Simulation summary

r²SCAN predicts that Sn substituting for Al (site 2 of 5) in In2Al5As7 [Cm] (1 in 15) (remark: doubtful) has a substitution energy of 1.99 eV.

r²SCAN predicts that chalcopyrite magnesium silicon diphosphide has a formation energy of -0.53 eV/atom.

r²SCAN gives a Pb-on-Nb substitution in NbRh [P4/mmm] (1-in-16 replacement) (remark: doubtful) a substitution energy of 0.94 eV.

rSCAN gives KNa₃OBr₂ [Immm] a calculated band gap of 1.82 eV.